First-principles data

CdNaCO3F (P-6m2); SevenNet-0+D3(BJ) (machine-learned potential); lowest optical phonon at the zone centre (negative if imaginary) -82.43 cm⁻¹
AuIrF6 (R-3); MACE-MPA-0 (machine-learned potential); lowest optical phonon at the zone centre (negative if imaginary) 70.52 cm⁻¹
LaAu2Cu2 (I4/mmm); HSE06; lowest optical phonon at the zone centre (negative if imaginary) 47.55 cm⁻¹
Cd3ZnTeSe3 (R3m); MACE-MPA-0 (machine-learned potential); lowest optical phonon at the zone centre (negative if imaginary) 35.10 cm⁻¹
CO2 (Cmce), under 0.5 GPa; LDA; lowest optical phonon at the zone centre (negative if imaginary) 91.65 cm⁻¹
Ru7Ir5 (P3m1); SevenNet-0 (machine-learned potential); lowest optical phonon at the zone centre (negative if imaginary) 20.78 cm⁻¹
InZnRh4Sc2 (R-3m); GGA-PBEsol; lowest optical phonon at the zone centre (negative if imaginary) 106.5 cm⁻¹
ZrAuGa (P63/mmc); GGA-PBEsol; lowest optical phonon at the zone centre (negative if imaginary) -59.34 cm⁻¹
Ni5PdPtCo (P4/mmm); EAM (force field); lowest optical phonon at the zone centre (negative if imaginary) 100.8 cm⁻¹
C8H8Br4 (P2_1/c); r2SCAN+D3(BJ); lowest optical phonon at the zone centre (negative if imaginary) 29.84 cm⁻¹
V4W2NbTa2 (C2/m); PET-OMAD-S (machine-learned potential); lowest optical phonon at the zone centre (negative if imaginary) 97.13 cm⁻¹
NbScSr2O6 (Fm-3m); SevenNet-l3i5 (machine-learned potential); lowest optical phonon at the zone centre (negative if imaginary) -146.4 cm⁻¹
RbK2Cu3As2 (R-3m); PET-MAD-S 1.6 (machine-learned potential); lowest optical phonon at the zone centre (negative if imaginary) 50.71 cm⁻¹
AlGa4As5 (I-4), biaxially strained by +1% in the (001) plane; GFN1-xTB (tight binding); lowest optical phonon at the zone centre (negative if imaginary) 73.30 cm⁻¹
RhCu7 (Fm-3m); LDA; lowest optical phonon at the zone centre (negative if imaginary) 111.3 cm⁻¹
Cd2Hg2Te3S (P1); PET-OMAD-S (machine-learned potential); lowest optical phonon at the zone centre (negative if imaginary) 19.45 cm⁻¹